DFT results

With PBEsol+U+SOC, we obtain for EuAg2Si2 (I4/mmm) a density of states within about 0.2 eV of the Fermi energy of 0.308 states/eV per atom, a largest atomic spin magnetic moment of 6.647 μ_B and a largest single-atom μ<sub>orb</sub> (magnitude) of 0.086 μ_B.